Computed values

Task: estimate the rev-vdW-DF2 result for *CH2CHC(O)CHCCHC → *CHCHC(O)CHCCHC + *H over Ni(111) (remark: this method missed its lab check).
Answer: forward activation barrier from the adsorbed reactant 0.92 eV

Task: estimate the r2SCAN+rVV10//rev-vdW-DF2 result for N2H4(ad) → NH2NH(ad) + H(ad) on Cp/Mo(110) (Cp precoverage 1.7 × 10¹⁴ cm⁻²) (surface cell area 1.75 nm²) (remark: the same calculation in rev-vdW-DF2 missed its lab check on clean surfaces' barriers).
Answer: forward activation barrier from the adsorbed reactant 0.45 eV and activation energy of the reverse reaction from the separately adsorbed products 1.87 eV